We ran DFT-PBEsol on Al3 In3 Rh2 [Pmc2_1] (at 4 GPa) and found that its volume is 17 Å³/atom.
When O6 Sr1 Te1 Zr1 [P312] is calculated with DFT-PBEsol, the bulk modulus is 92 GPa.